Simulation summary

1. CaBi$_{2}$TiO$_{6}$ in R3, #146, at 8 GPa: hybrid DFT (HSE06) cell volume per atom 13 Å³ per atom
2. Hf$_{4}$ScGaN$_{2}$ in P-6m2, #187, +1% uniaxial strain along [1-100]: DFT (r2SCAN) cell volume per atom 17 Å³ per atom
3. CsFeSb in P4/nmm, #129, at 2 GPa: MACE-MPA-0 (machine-learned potential) cell volume per atom 29 Å³ per atom
4. PbZn$_{3}$SSe$_{3}$ in Pmm2, #25, +1% uniaxial strain along [010]: DFT (PBEsol) cell volume per atom 25 Å³ per atom
5. NaRa$_{2}$ReO$_{6}$ in Fm-3m, #225: DFT (r2SCAN) cell volume per atom 15 Å³ per atom
6. YIn$_{2}$Hf$_{3}$C$_{5}$N in P1, #1: PET-OMAD-S (machine-learned potential) cell volume per atom 13 Å³ per atom
7. Mn$_{4}$Fe$_{2}$GeSi in P-4m2, #115: DFT (PBEsol) (remark: doubtful) cell volume per atom 11 Å³ per atom
8. In$_{3}$Ga$_{5}$N$_{5}$As$_{3}$ in Pmm2, #25: DFT (PBEsol) cell volume per atom 17 Å³ per atom